DFT results

Crystal & Space group & System & Method & Atomic volume [A^3/atom] \\
\hline
tetragonal ZnMgO$_{2}$ & P$\bar{4}$m2 & biaxial ε$_{∥}$ = +2.4%, (001) plane & MACE-MPA-0 (machine-learned potential) & 12.3 \\